DFT results

We ran r2SCAN+rVV10 on tetragonal SrAg₂Sb₂ (space group P4/nmm, no. 129) and found that its width of the energy range where the principal components of Re ε differ in sign is 0.89 eV and its mean imaginary part of the interband dielectric function from 800 to 2500 nm is 11.
We ran r2SCAN+rVV10 on triclinic C₁₉H₂₄N₄O₂ (space group P1, no. 1) and found that its n(N 2p) per atom summed over filled states is 3.7 and its centroid of the occupied N 2p PDOS (E_VBM = 0) is -5.02 eV.